DFT results

* ZrP2 (Pnma): r2SCAN+rVV10//rev-vdW-DF2 (remark: not checked against measurements) E_f (from solid Zr and black phosphorus) -1.12 eV per atom
* reaction Mo(CH3NCH2)(N(CH3)2)3* → Mo(N(CH3)2)3* + CH3NCH2* on Si-terminated hexagonal MoSi2(10-11): harmonic transition-state theory on optB88-vdW//rev-vdW-DF2 (remark: the same calculation in rev-vdW-DF2 missed its lab check on barriers; no saddle, as the path falls straight to the products) log10 of the forward rate constant in s⁻¹ at 200 °C 13.0, log10 of the forward rate constant in s⁻¹ at 300 °C 13.1, log10 of the forward rate constant in s⁻¹ at 400 °C 13.1, log10 of the site-normalized backward rate constant in s⁻¹ at unit coverages, 300 °C 1.6
* H interstitial in low-density amorphous InGaZnO4 (4.75 g/cm³), charge +1, as a hydroxyl whose O is bonded to Zn at 2.09 Å, Zn at 2.11 Å, In at 2.26 Å, with the next O 2.14 Å from H: r2SCAN meta-GGA (remark: a learned potential made the glass; this method's wavenumbers just missed their lab check) harmonic O-H stretching frequency 3601 cm-1, O–H bond length 0.975 Å, net Bader charge of H 0.60 e
* the gas-phase dissociative ionization e⁻ + TaO(OH) → Ta(OH)⁺ + O + 2 e⁻: B2GP-PLYP-D3(BJ)//ωB97X-D3(BJ) (remark: not checked against measurements; a ground state's spin is unsure) 0 K thermochemical threshold energy 15.10 eV